First-principles data

Q: What does r²SCAN give for the PrPd4Sb2 (111) surface (space group P42/mnm, tetragonal)?
A: The surface energy per unit area is 1.15 J m⁻².